DFT results

Q: What does rSCAN give for ScYO$_{4}$ (space group Cm, #8) (+1% biaxial strain in the (001) plane, other dimensions held)?
A: The hole mass (harmonic mean over directions) is 1.957 m_e.

Q: What does LDA give for C10H14O4Pt (space group P-1) (remark: doubtful)?
A: The hole mass (harmonic mean over directions) is 2.445 m_e.

Task: estimate the LDA result for Te$_{2}$O$_{2}$SeS (space group Pm, #6).
Answer: hole mass (harmonic mean over directions) 0.821 m_e

As measured, unstrained CdTe (F-43m) has a hole mass of 0.72 m_e.
Q: What does GLLB-SC give for wurtzite CdTe (space group P63mc) (+1.5% shear strain between [0001] and [11-20])?
A: The hole mass (harmonic mean over directions) is 0.235 m_e.